First-principles data

[DFT (PBEsol)] Hf2TaNbC4 (space group Cmmm): mean atomic volume = 11.5 Å³/atom
[HSE06@PBE] hexagonal In2GaAlS6 (space group P-6m2, no. 187): calculated Eg = 1.19 eV
[DFT (PBEsol)] Sn3Ge3N8 (space group Pm): electron effective mass m* = 0.16 m_0
[rev-vdW-DF2] WV2MoO10, 2D sheet, biaxial strain ε∥ = +1%: largest atomic spin magnetic moment = 0.903 μ_B
[PET-OMat-S (machine-learned potential)] cubic Fe5CdO8 (space group F-43m, no. 216), pressure: 3 GPa: mean atomic volume = 11.7 Å³/atom
[rSCAN] GaB3P4 (space group P-43m): E_form = -0.27 eV/atom
[DFT (PBEsol)] rhombohedral ordered NiGe0.25Si0.75 (space group R3, no. 146), biaxially strained by -0.5% in the (11-20) plane: lattice strain Δd/d0 of the (11-20) planes = 0.537 %
[DFT (PBE)] HfZr4O10 (space group R-3m), at 3 GPa: mean atomic volume = 11.0 Å³/atom